{"formula": "Ca2PdSi", "sg": "Amm2", "xc": "r²SCAN", "formation energy [eV/atom]": -0.66}